[DFT (r2SCAN)] AlCu, thin film exposing the (100) face, about 11 Å thick, with Sn for the outermost Al: calculated energy band gap = 0.00 eV
[DFT (LDA)] ScBiSb2Te6 (No. 8), freestanding sheet, 2 layers: calculated energy band gap = 0.43 eV